Simulation summary

Q: What does r²SCAN give for sphalerite-type ZnS with Mg occupying 4.17% of the cation sublattice (zero pressure, one Zn₄₆Mg₂S₄₈ SQS) (remark: not checked against measurements)?
A: The a-axis length is 5.401 Å.

Q: What does harmonic transition-state theory on rev-vdW-DF2 give for the reaction AlH(EtCp)* → AlH* + (EtCp)* on Al/Ir-terminated IrAl(110) (remark: this method missed its lab check on barriers; an adsorbate's ring lies on the surface, and has nearly left its metal)?
A: The log10 of the rate constant of the forward reaction in s⁻¹ at 200 °C is 9.1, the log10 of the rate constant of the forward reaction in s⁻¹ at 300 °C is 9.9 and the log10 of the rate constant of the forward reaction in s⁻¹ at 400 °C is 10.4.

Q: What does r²SCAN give for Mg on Ga's site with added H near the interface of pseudomorphic Al0.25Ga0.75N on GaN(0001) (Al₀.₂₅Ga₀.₇₅N/GaN interface 1, gallium-polar (0001) orientation of the GaN, 3.7 Å into the GaN) (remark: one site in one model; not checked against measurements)?
A: The binding energy of H relative to an interstitial H 5.3 Å into the GaN, EF at the VBM of GaN (positive = bound) is 0.95 eV, the Eb (positive = bound) vs. H_i at 5.3 Å depth in GaN, EF = (EV + EC)/2 of GaN is 0.95 eV and the energy gained by moving H from an interstitial site 5.3 Å into GaN to the bound site, EF at the conduction-band edge of GaN is 0.74 eV.

Q: What does HSE06-D3(BJ)//r²SCAN+rVV10 give for the etch step (*CH2)SiF(CH3)2 + HF(g) → *CH3 + SiF2(CH3)2(g) (HF breaking the last Si-C back bond) on α-cristobalite SiO2(101) with 4.9 single silanols per nm² (1.63 nm² cell) (remark: r2SCAN+rVV10 missed its lab check on barriers)?
A: The intrinsic activation barrier (referenced to the adsorbed reactants) is 1.63 eV, the transition-state energy minus the sum of the isolated reactant energies is 1.31 eV and the activation energy of the reverse reaction starting from the adsorbed products is 2.74 eV.

Task: estimate the transition-state theory on r²SCAN+rVV10 result for the reaction Si2H6(g) → SiH3* + SiH3* (dissociative adsorption; SiH3 goes to the In atom and SiH3 to the P atom) at two top atoms that face each other across a trough (bare In and bare P) on bare (110) face of InP (calculated in a cell of 1.47 square nanometers) (remark: this method missed its lab check on barriers).
Answer: log10 of the reaction rate per free site (s⁻¹) from the gas phase at 1 Torr and 400 °C -0.8, log10 of the reaction rate per free site (s⁻¹) from the gas phase at 1 Torr and 550 °C -0.3, log10 of the reaction rate per free site (s⁻¹) from the gas phase at 1 Torr and 700 °C 0.0, log10 of the rate constant (s⁻¹) for reaction from the adsorbed state at 400 °C 5.1, log10 of the rate constant (s⁻¹) for reaction from the adsorbed state at 550 °C 6.3 and log10 of the rate constant (s⁻¹) for reaction from the adsorbed state at 700 °C 7.1

Task: estimate the rev-vdW-DF2 result for the band of the Si-H stretch of SiH2 bonded to N and O (the lower in wavenumber of 2 such; one mode per cell) at the reacting site before the step O-SiH2(NHtBu)* + H2O → O-SiH2(OH)* + tBuNH2 (earlier: SiH2(NHtBu)2 binds at O-H and loses NHtBu as tBuNH2) on InGaZnO₄ (amorphous, surface OH: 6.9 nm⁻²) (cell covering 1.2 square nanometres) (remark: one small patch, and a learned potential made the glass).
Answer: mean length of the bonds involved in the stretch 1.501 Å

Q: What does HSE06 on r²SCAN geometries give for an O atom (bonded to 2 In and 1 Ga; 2.70 Å from the defect) at an O vacancy holding two H (charge 0; as two H on metals; the missing O was bonded to 3 Ga; nearest metals Ga at 2.1 Å, Ga at 2.3 Å, Ga at 2.9 Å, Zn at 3.0 Å and Ga at 3.2 Å) in amorphous mixed oxide of indium, gallium and zinc in the atomic proportions 1:4:1 (remark: such values missed their lab check; a learned potential made the glass; includes a lasting rearrangement of the glass)?
A: The NQCC C_Q for ¹⁷O is 5.58 MHz.

Task: estimate the r²SCAN result for an O atom (bonded to 2 In and 2 Ga; to 1 In and 2 Ga without the defect; 2.54 Å from the defect) at interstitial H (charge -1; as H on metal; nearest metals Ga at 1.5 Å, Ga at 2.5 Å, Ga at 2.7 Å, In at 2.9 Å and In at 3.2 Å) in amorphous mixed oxide of indium, gallium and zinc in the atomic proportions 2:3:1 (remark: not checked against measurements; a learned potential made the glass; usually not the lowest form at this charge; without the cell's charged background, about 0.2 eV higher per unit of positive charge; with the core hole its sign may differ).
Answer: initial-state ΔBE(O 1s) vs. the O mean in the defect-free film -0.13 eV and O 1s BE shift (initial state only, same atom, defective minus pristine) -0.23 eV

Task: estimate the r²SCAN result for an O atom (bonded to 3 Ga; 3.83 Å from the defect) at an O vacancy holding two H (charge +2; as one H on metal and a hydroxyl; the missing O was bonded to 3 Ga; nearest metals Ga at 1.9 Å, Ga at 2.2 Å, Ga at 2.3 Å, In at 3.5 Å and Ga at 3.7 Å) in amorphous In-Ga mixed oxide with a molar In-to-Ga ratio of 1:5 (remark: not checked against measurements; a learned potential made the glass; without the cell's charged background, about 0.2 eV higher per unit of positive charge; with the core hole its sign may differ).
Answer: initial-state ΔBE(O 1s) vs. the O mean in the defect-free film 0.38 eV and O 1s BE shift (initial state only, same atom, defective minus pristine) 0.06 eV

Task: estimate the r²SCAN+rVV10//rev-vdW-DF2 result for the reaction HCOOH* → HCOO* + H* on Ir(111) precovered with 1.9 (Cp) per nm² (1.61 nm² cell) (remark: the same calculation in rev-vdW-DF2 missed its lab check on clean surfaces' barriers; the layer has a lower arrangement that the search missed).
Answer: transition-state energy relative to the adsorbed reactant 0.18 eV and activation energy of the reverse reaction from the separately adsorbed products 1.10 eV

Q: What does LC-ωPBE-D3(BJ)/SMD//B3LYP-D4 give for the aqueous cleavage of the Si-Si bond of SiF3-SiH2F (a cluster model of silicon) by water (3 further explicit waters, in pure water, associative path) (remark: this method missed its lab check; the change with temperature is unreliable)?
A: The log10 k (Eyring, per bond, k in s⁻¹, 80 °C, pure water) is -3.0 and the log10 k (Eyring, per bond, k in s⁻¹, 160 °C, pure water) is -1.6.

Q: What does HSE06 give for wurtzite GaN alloyed with Be and Si at 4.17% and 4.17% of the cation sites, respectively (zero pressure, one Ga₄₄Be₂Si₂N₄₈ SQS) (remark: this method missed its lab check)?
A: The calculated band gap (counting any defect levels) is 3.33 eV.